a switching path (energies and Berry phases in r2SCAN) predicts that Ag2ZnI4 in #31 has an ideal switching field of 20.9 MV/cm.
a switching path (energies and Berry phases in PBEsol) predicts that LiBe2BS4 in #31 has an ideal switching field of 63.8 MV/cm.
a switching path (energies and Berry phases in r2SCAN+rVV10) predicts that ferroelectric KH2AsO4 has an ideal switching field of 27.3 MV/cm.
a switching path (energies and Berry phases in r2SCAN+rVV10) predicts that AgTmGe2Se4 in Cm has an ideal switching field of 6.1 MV/cm.